Simulation summary

At the DFT-LDA level, PdAs2 (C2/c) shows an E_f of -0.29 eV per atom.